Computed values

Formula  Space group  Functional  Energy of formation [eV per atom]
TlAgPuCl<sub>5</sub>  C2/c, No. 15  r2SCAN+rVV10  -1.67
Y<sub>4</sub>Ni<sub>2</sub>InGe<sub>4</sub>  C2/m, No. 12  r2SCAN  -0.86
Ti<sub>8</sub>CuC<sub>4</sub>  C2/m, No. 12  r2SCAN  -0.64
Ni4Au2Si7  C2/m  r2SCAN  -0.33
TaP<sub>2</sub>  C2/m, No. 12  r2SCAN  -0.75
FrGa<sub>3</sub>Cl<sub>8</sub>  C2/m, No. 12  r2SCAN+rVV10  -1.49
Sr<sub>3</sub>Cu<sub>8</sub>Sn<sub>4</sub>  P6<sub>3</sub>mc, No. 186  r2SCAN  -0.28
K<sub>2</sub>TiF<sub>6</sub>  P-3m1, No. 164  r2SCAN  -3.53
Ba<sub>9</sub>In<sub>4</sub>H  I4/m, No. 87  r2SCAN  -0.45
LiTlCdO<sub>3</sub>  P2<sub>1</sub>/m, No. 11  r2SCAN  -1.22
Sr<sub>8</sub>IrAg<sub>2</sub>  C2/m, No. 12  r2SCAN+rVV10  -0.10
NaAgRuF6  P-31c  r2SCAN  -2.08
EuZn<sub>2</sub>PN<sub>4</sub>  I-42m, No. 121  r2SCAN  -0.72
C14H18Br2N2  P1  r2SCAN+rVV10  -0.14
ZrMoCr<sub>4</sub>  F-43m, No. 216  r2SCAN  0.24
NiRhIrPd  P4mm, No. 99  r2SCAN  0.03
TeClF<sub>3</sub>  P4<sub>1</sub>, No. 76  r2SCAN+rVV10  -1.85
La<sub>6</sub>Al<sub>2</sub>ON  Fm-3m, No. 225  r2SCAN+rVV10  -1.21
V<sub>2</sub>CrGa  Ama2, No. 40  r2SCAN  -0.17
V<sub>3</sub>WRh<sub>6</sub>  P2<sub>1</sub>/m, No. 11  r2SCAN  -0.34
Mn(OH)Br  C2/m, No. 12  r2SCAN+U+rVV10  -1.44
NaCoAsCl6  P312  r2SCAN+U  -1.13
CaYGa<sub>3</sub>  Cmcm, No. 63  r2SCAN  -0.68
NaPbCu2Br6  C2/c  r2SCAN+U+rVV10  -0.85
ScZr<sub>2</sub>Cu  P4mm, No. 99  r2SCAN  -0.09
Mo<sub>2</sub>O<sub>4</sub>(PO<sub>4</sub>)  P2<sub>1</sub>2<sub>1</sub>2<sub>1</sub>, No. 19  r2SCAN+U  -2.10
HfZr<sub>5</sub>Zn<sub>6</sub>  Cmmm, No. 65  r2SCAN  -0.31
Pd5CdAs  P4/mmm  r2SCAN  -0.41
YInO<sub>3</sub>  R-3c, No. 167  r2SCAN  -2.70
ScNiCuZn  F-43m, No. 216  r2SCAN  -0.31
Tb<sub>2</sub>Se<sub>3</sub>  Pnma, No. 62  r2SCAN  -2.19
CuSc<sub>5</sub>Se<sub>8</sub>  F-43m, No. 216  r2SCAN  -1.73